Formula  Symmetry  Case  Method  Remark  Result
MnCoSi2  P21  -  SOGGA  doubtful: it includes the strain energy of another functional's geometry  formation energy -0.71 eV/atom
KReF6  R-3m  -  GGA-PBEsol  -  spin polarisation near the Fermi level 100 %; largest spin moment on one atom 1.528 μB
Ga7Sb3As4  R3m  -  HSE  -  calculated smallest direct gap 0.158 eV
WCo₃  P4/mmm, no. 123  -  PBEsol+DMFT  -  largest lasting moment of a d shell in the paramagnet 0.931 μB; largest instantaneous moment of a d shell 1.646 μB; mass enhancement of the quasiparticles 2.431
Lu₃PBi₂  P-3m1, no. 164  (0001) plane strained biaxially by -2.25%, remaining dimensions unchanged  HSE  -  density of states within about 0.2 eV of the Fermi level 0.165 states/eV per atom
CsRbK₂Sr₄Bi₄  I4mm, no. 107  -  GLLB-SC  -  mean electron effective mass 0.21 m_e
Sr3SnGe5P6  Cm  on the lattice of Ca3SnGe5P6  N12-SX  doubtful: so small a gap may close between the k-points  calculated band gap 0.02 eV
HfZr₂TiO₈  C222, no. 21  +3% isotropic strain within the (010) plane  GGA-PBEsol  -  lowest optical phonon at the zone centre (negative if imaginary) 78.03 cm⁻¹; mean electronic relative permittivity 4.933; long-wavelength refractive index (mean over directions) 2.221
CsRbNaYCl₆  F-43m, no. 216  -0.8% isotropic strain within the (001) plane  GGA-PBEsol  without LO-TO splitting  highest zone-center phonon frequency 294 cm-1
Ni₅LiP  P4/mmm, no. 123  +4.5% strain along [110], no Poisson relaxation  PBEsol+DMFT  -  largest lasting moment of a d shell in the paramagnet 0.380 μB; largest instantaneous moment of a d shell 1.001 μB; mass enhancement of the quasiparticles 1.787
Rb₂TaBr₂I₄  I4/mmm, no. 139  -  HSE  doubtful: it includes the strain energy of another functional's geometry  formation energy -1.21 eV/atom
Nb₂MnAu₉  P4/mmm, no. 123  -  HSE  -  net magnetic moment 0.83 μB/atom